Crystal & Case & Method & Remark & Result \\
\hline
SiF₂N(CH₃)₂* → SiFN(CH₃)₂* + F* on the Si-terminated Mo₅Si₃(110) surface & - & RPBE//rev-vdW-DF2 & - & activation barrier from the adsorbed reactant 0.50 eV \\
the reaction CH3OH* → CH3O* + H* on Mo(321) precovered with 10.8 F per nm² & 1.11 nm² cell & optB88-vdW//rev-vdW-DF2 & the same calculation in rev-vdW-DF2 missed its lab check on clean surfaces' barriers & activation barrier from the adsorbed reactant 0.64 eV; reverse activation barrier from the separately adsorbed products 1.45 eV; energy of the transition state less that on the clean surface, both relative to the gas 0.66 eV \\